Calculated properties

crystal; case; functional; remark; nuclear quadrupole coupling constant C_Q of ⁷¹Ga [MHz]; asymmetry parameter η of the electric field gradient tensor
reduced-density amorphous InGaZnO4 (ρ = 4.75 g cm⁻³); "Ga atom (bonded to 4 O; 3.79 Å from the defect) at interstitial H (charge +1; as a hydroxyl; nearest metals Ga at 2.4 Å, Ga at 2.6 Å, Zn at 2.7 Å, Zn at 2.9 Å and In at 3.2 Å)"; DFT (r2SCAN); "such values missed their lab check; a learned potential made the glass; the sign means little, as η is near 1"; 17.7; 0.95